Calculated properties

crystal  space group  theory  volume per atom [Å³/atom]
Ga2Sn4BiAs  I-4  HSE  31.5